Na2NbF6 in P42/mnm, tetragonal was studied in DFT-HSE06, where its calculated band gap equals 2.43 eV.

Within DFT-HSE06, C16H11NO2 in P-1 is found to have a calculated band gap of 3.11 eV.